- Rh6MgSiAs3 (P-6m2, hexagonal): DFT (PBEsol) N(E) within ~0.4 eV of EF 0.453 states/eV per atom, G_VRH 68.76 GPa, Hill Young's modulus EH 185.4 GPa, C11 314.8 GPa, C12 151.4 GPa, C13 162.7 GPa
- Ir3Mo (P63/mmc, hexagonal), Cr atom occupying a Mo lattice site, 1 out of 6: hybrid DFT (HSE06) N(E) within ~0.4 eV of EF 0.503 states/eV per atom